Calculated properties

1. Si adatom on the Si-terminated (101) surface of C11b MoSi₂, ideal cut, lowest-energy termination: PBEsol (remark: not checked against measurements; this ideal face wouldn't be stable in equilibrium; may not be converged with the cell's size) effective formation energy for the stoichiometric composition of the bulk at 300 °C, relative to that bulk -0.51 eV
2. wurtzite GaN, nearest-neighbor Al_Ga–Mn_Ga pair, charge -1, spin 5/2, about C1 symmetry, nucleus: Mn with 4 N at 2.07 to 2.08 Å, part of the defect and with the most spin: r²SCAN on HSE06 geometries (remark: not checked against measurements) e²Qq/h (⁵⁵Mn) 2.36 MHz